Q: What does mTASK give for C$_{6}$H$_{4}$ClNO in P2$_{1}$ ((100) plane strained biaxially by +2%, remaining dimensions unchanged) (remark: doubtful)?
A: The hole mass (harmonic mean over directions) is 4.575 m_e.